Simulation summary

TASK run on V_O+2H near the interface of a-SiO2 on a-InGaZnO4 (model 2), 1.3 Å from interface 2 on the amorphous InGaZnO4 side (remark: one site in one model; a metastable level in HSE06; the passivant doesn't stay bonded at the defect; the same calculation in HSE06 missed its lab check) finished: thermodynamic charge-state transition energy (+1/0) measured from the valence band top of amorphous InGaZnO4 = 1.46 eV